DFT results

formula	space group	case	theory	theoretical direct band gap [eV]	experiment
ordered SnS1.5Se0.5	-	freestanding sheet	PBE	1.178	-
2H-SiC	P6_3mc, hexagonal	wurtzite starting geometry	rev-vdW-DF2	3.977	SiC (cubic, F-43m): smallest direct gap 6.0 eV (300 K)
ordered In0.5Ga0.5Se	-	freestanding sheet	HSE03	2.120	-
orthorhombic perovskite BaPbO3	-	under uniaxial strain of +0.5% in the [100] direction	HSE06@PBE	0.494	-